DFT results

Within G₀W₀@r²SCAN (with r²SCAN's spin-orbit coupling added), rhombohedral perovskite BiAlO3 is found to have a calculated lowest direct G₀W₀ quasiparticle gap including SOC of 3.96 eV and a calculated difference between the direct and fundamental band gaps (G0W0+SOC) of 0.06 eV. TbPdSn(101) (Pnma, orthorhombic) was studied in r²SCAN (remark: on (101), with the saddle 0.72 eV below the gas), where its r2SCAN activation energy for H2S dissociation from the gas phase equals 0.00 eV. Within HSE06, Sm3AgN (Imma, orthorhombic) (remark: 4f levels left out) is found to have a calculated energy gap of 0.00 eV. Ba6BiP3 (P21/m, monoclinic) was studied in HSE06, where its ΔEf equals -1.15 eV atom⁻¹.